Simulation summary

Compound & Space group & System & Method & Remark & Result & experimental value \\
\hline
PtS$_4$Sn & Imma & +4.5% shear strain between [100] and [010] & DFT (PBE) & - & computed smallest valence-to-conduction band gap at the same k-point 1.093 eV & - \\
CdGa$_2$O$_6$Sn & P-6m2 & - & r2SCAN meta-GGA & - & V/N 13 Å^3/atom & - \\
ordered AlP$_{0.25}$As$_{0.75}$ & R3m & - & PBE+D3(BJ) & doubtful: it includes the strain energy of another functional's geometry & formation energy from the elements -0.5 eV atom⁻¹ & - \\
SnSi5 & I-4m2 & - & DFT (PBEsol) & - & min. optical phonon freq. at Γ (imag. as negative) 81.08 cm⁻¹ & - \\
Fe$_2$O$_6$SrZr & Imm2 & +1% biaxial strain in the (001) plane, other dimensions held & rigid-ion Morse (force field) & - & energy difference ΔE with respect to the unstrained lattice 2.372 meV/atom; average in-plane stress (tensile positive) 3.216 GPa & - \\
Mn$_3$SeTe$_2$ & Imm2 & - & DFT (PBE) & - & net spin moment 2.5 μ_B/atom & - \\
Cu$_2$NiPtSi$_4$ & Pm & - & PET-OMat-S (machine-learned potential) & - & bulk modulus K 133 GPa & - \\
Na4PNF2 & P3m1 & - & DFT-LDA & - & DOS near E$_F$ (about ±0.2 eV) 0.176 states/eV per atom & - \\
S$_3$Sb$_2$ & P6$_1$ & at 2 GPa & DFT-LDA & - & hole conductivity effective mass (directional harmonic mean) 1.868 m0 & - \\
O$_2$W & P4$_2$/mnm & on the lattice of HfO2 & DFT (PBE) & - & DOS near E$_F$ (about ±0.2 eV) 0.842 states/eV per atom & - \\
Al$_5$N$_6$Sc & C2/m & +2% uniaxial strain along [010] & DFT (PBEsol) & - & maximum distance from Sc to its first-shell neighbors 2.162 Å; mean lateral strain ε$_{lat}$ -0.325 % & - \\
Au$_3$Pb & Pmmn & - & DFT (PBEsol) & without LO-TO splitting & highest phonon wavenumber at q = 0 (without LO–TO splitting) 143 cm⁻¹ & - \\
Ag$_2$GaLi & Fm-3m & - & PBEsol+D3(BJ) & - & DOS near E$_F$ (about ±0.2 eV) 0.281 states/eV per atom; mean Fermi velocity ⟨v$_F$⟩ 11.81 10⁵ m/s & - \\
ClMg$_2$N & R-3m & - & DFT (PBEsol) & doubtful & hole conductivity effective mass (directional harmonic mean) 0.643 m0 & - \\
AlKMo$_2$O$_8$ & P-3m1 & +2.4% biaxial strain in the (0001) plane & DFT (PBE) & - & a-axis length 5.743 Å; lattice parameter c 7.189 Å; crystal density 3.121 g/cm³; mean nearest-neighbour distance 1.885 Å; min. K–1NN distance 2.958 Å; maximum distance from K to its first-shell neighbors 3.860 Å & unstrained AlKMo2O8 (P-3m1): a = 5.545, c = 7.07 Å (X-ray diffraction), density 3.42 g/cm³ (directly measured density) \\
ordered Ge$_{0.5}$Si$_{0.5}$O$_2$ & P6$_3$ & at 3 GPa & WC & - & conduction-band effective mass 0.55 m0 & - \\
Cu$_3$NaS$_2$ & C2/m & - & DFT (PBEsol) & - & polycrystalline shear modulus in the Voigt-Reuss-Hill approximation 17.42 GPa; isotropic Young's modulus in the Voigt–Reuss–Hill (VRH) scheme 47.04 GPa; Poisson's ratio ν$_H$ in the Hill approximation 0.350; longitudinal wave velocity of the polycrystalline aggregate 3.954 km/s; transverse acoustic velocity v$_T$ in polycrystalline form 1.898 km/s & - \\
As$_2$CaV$_2$ & P-3m1 & +1.5% biaxial strain in the (0001) plane & DFT-LDA & - & V/N 19 Å^3/atom & - \\
SnGeO4 & Pmn21 & -2.4% biaxial strain in the (001) plane & PET-OMat-S (machine-learned potential) & - & energy difference ΔE with respect to the unstrained lattice 12.50 meV/atom; average in-plane stress (tensile positive) -7.527 GPa & - \\
Nb$_3$S$_7$TaTe & Cm & - & vdW-DF-cx & - & formation energy from the elements -1.2 eV atom⁻¹ & - \\
CoFeMn$_2$ & P4mm & +1.5% biaxial strain in the (110) plane & DFT (PBEsol) & - & DOS near E$_F$ (about ±0.2 eV) 0.959 states/eV per atom; mean Fermi velocity ⟨v$_F$⟩ 1.912 10⁵ m/s; spin polarisation in the vicinity of the Fermi level 54.38 %; maximum atom-resolved spin moment 2.599 μB & - \\
VSn2 & Fddd & +1.6% uniaxial strain along [010], other dimensions held & PET-OMAD-S (machine-learned potential) & - & energy difference ΔE with respect to the unstrained lattice 2.593 meV/atom; longitudinal stress in uniaxial tension (+) or compression (−) 2.596 GPa & - \\
Ca$_2$O$_6$TiZr & I4/m & - & BLYP & - & min. optical phonon freq. at Γ (imag. as negative) -146.5 cm⁻¹ & - \\
F$_6$MgRb$_2$Zn & P4/mmm & -0.75% biaxial strain in the (001) plane & DFT (PBEsol) & - & conduction-band effective mass 0.52 m0 & - \\